Crystal  Symmetry  System  Functional  Workfunction [eV]
Co<sub>2</sub>Sb<sub>3</sub>(10-11) slab  R-3c, rhombohedral  d<sub>slab</sub> = 10.5 Å  r2SCAN  4.64
CaPtGe  P-62m  (10-10) surface, 12.1 Å film  r2SCAN  2.77